Calculated properties

| formula | system | method | remark | initial-state component of the I 3d5/2 binding energy shift with respect to I bound to Si in gaseous SiH2I2 [eV] |
|---|---|---|---|---|
| hydroxylated hexagonal La2O3(0001) with a surface OH concentration of 10.0 × 10¹⁴ cm⁻² | I atom (in H2ISi; bonded to Si) of reacted SiH2I2 (split into H2ISi (on O) and I (on La)), adsorbate coverage of 0.83 per nm² | r²SCAN ΔSCF on r²SCAN+rVV10 geometries | not checked against measurements; one of several forms of this termination; the surface is metastable, as it has a lower form; other products may be lower | -1.78 |